First-principles data

A substitutional K impurity at the Y site in bixbyite yttrium oxide (on the 8a site with 6 O neighbours at a mean 2.28 Å) was studied in HSE (remark: the host's gap may be too narrow), where its transition level above valence band (+1/-1) equals 0.93 eV, its transition level below conduction band (+1/-1) equals 4.72 eV, its transition level above valence band (-1/-2) equals 1.11 eV and its transition level below conduction band (-1/-2) equals 4.54 eV.
Within HSE06 (relaxed in HSE06) + transition-state theory with r2SCAN prefactors, vacant O site in amorphous In–Zn oxide (In:Zn = 5:1) (174-atom sample no. 5) (remark: a learned potential made the glass; not checked against measurements; corrected for the glass's own relaxation) is found to have a log10 of the defect's diffusivity in cm²/s (charge +2, at 100 °C) of -15.1, a log10 of the defect's diffusivity in cm²/s (charge +2, at 200 °C) of -12.3, a log10 of the defect's diffusivity in cm²/s (charge +2, at 300 °C) of -10.5 and a log10 of the defect's diffusivity in cm²/s (charge +2, at 400 °C) of -9.3.